Calculated properties

AgIrRu6 [#123], Pd substituting for Ag, 1 in 4; r2SCAN; substitution energy E_sub -1.40 eV
palmierite-type Ba3Nb2O8 [R-3m], Hf substituting for Nb, 1 in 4; AM05; substitution energy E_sub 1.71 eV
Al2SSe2 [#109], Sb substituting for S, 1 in 6; MACE-MPA-0 (machine-learned potential); substitution energy E_sub 2.25 eV
GeSi7Sn4 [#1], Ga substituting for Sn (site 2 of 4), 1 in 12; MACE-MPA-0 (machine-learned potential); substitution energy E_sub -0.35 eV